First-principles data

We ran r2SCAN meta-GGA on Mo3B2 [P4/mbm] and found that its enthalpy of formation is -0.40 eV atom⁻¹. When In₂SbAs [P2₁2₁2₁] is calculated with r2SCAN+rVV10, the enthalpy of formation is -0.19 eV atom⁻¹. When Ag2HgSiTe3Se [Cm] is calculated with r2SCAN+rVV10, the enthalpy of formation is -0.14 eV atom⁻¹. When TaNbSnC [P-3m1] (spin-paired calculation) is calculated with r2SCAN meta-GGA, the enthalpy of formation is -0.41 eV atom⁻¹. We ran r2SCAN+rVV10 on KW3Te3 [P63/m] and found that its enthalpy of formation is -0.38 eV atom⁻¹. When germanium arsenide [C2/m] is calculated with r2SCAN meta-GGA, the enthalpy of formation is -0.05 eV atom⁻¹. We ran r2SCAN meta-GGA on Zr19Te20 [Pm] and found that its enthalpy of formation is -1.03 eV atom⁻¹. When FeReO₅ [Cc] is calculated with r2SCAN+U+rVV10, the enthalpy of formation is -1.60 eV atom⁻¹. When La₃BiSe₃ [R3c] is calculated with r2SCAN+rVV10, the enthalpy of formation is -2.04 eV atom⁻¹. When L12 MnPt3 [Pm-3m] is calculated with r2SCAN meta-GGA, the enthalpy of formation is -0.52 eV atom⁻¹. When Ru₁₅Zn₂Al [C2/m] is calculated with r2SCAN meta-GGA, the enthalpy of formation is -0.02 eV atom⁻¹. We ran r2SCAN meta-GGA on fergusonite-type neodymium tantalate and found that its enthalpy of formation is -3.50 eV atom⁻¹. We ran r2SCAN meta-GGA on Mn₂Fe₂BSb₂ [I4/m] and found that its enthalpy of formation is -0.09 eV atom⁻¹. We ran BEEF-vdW on CoNiBeSi [F-43m] and found that its enthalpy of formation is -0.48 eV atom⁻¹. When Ba₂₃SrBi₁₅O₆₀(NO₄) [R3m] is calculated with r2SCAN meta-GGA, the enthalpy of formation is -1.89 eV atom⁻¹. When Sm₂Ni₂I [P6₃/mmc] is calculated with r2SCAN meta-GGA, the enthalpy of formation is -0.74 eV atom⁻¹. We ran r2SCAN meta-GGA on BaIrGe₃ [P4/nmm] and found that its enthalpy of formation is -0.45 eV atom⁻¹. We ran r2SCAN+U on BaMnP₂O₇ [P-1] and found that its enthalpy of formation is -2.80 eV atom⁻¹. We ran r2SCAN meta-GGA on La6Cu5Sb8 [I-4] and found that its enthalpy of formation is -0.99 eV atom⁻¹. When Mg₄HfTi₃N₈ [C2/m] is calculated with r2SCAN+rVV10, the enthalpy of formation is -1.64 eV atom⁻¹. When Hf₂OsAl₃ [P6₃/mmc] is calculated with r2SCAN meta-GGA, the enthalpy of formation is -0.64 eV atom⁻¹. When SrP₃ [C2/m] is calculated with r2SCAN+rVV10, the enthalpy of formation is -0.80 eV atom⁻¹. We ran r2SCAN meta-GGA on Zn₂ZrTe₄ [R-3m] and found that its enthalpy of formation is -0.64 eV atom⁻¹. We ran LAK on Ba₂₄Ca₄₇Si₃P₄₆ [P31m] and found that its enthalpy of formation is -1.26 eV atom⁻¹.